According to LDA, wurtzite-type AlN with zinc substituted on 8.33% and hafnium on 8.33% of the cation sites ((0001) monodomain film, in-plane biaxial strain -3%, a single quasi-random Al40Zn4Hf4N48 configuration) (remark: not checked against measurements) has an e33 piezoelectric coefficient of 1.38 C/m², an e31 piezoelectric coefficient of -0.87 C/m², an e15 piezoelectric coefficient of -0.59 C/m² and an effective thin-film piezoelectric coefficient e31,f of -1.33 C/m².